Calculated properties

crystal & symmetry & functional & remark & Pt2Ge–Pd2Ge mixing energy (P-62m endmembers as reference) [meV atom⁻¹] \\
\hline
Pt5PdGe3 & #38 & AM05 & doubtful: it includes the strain energy of another functional's geometry & -13.99 \\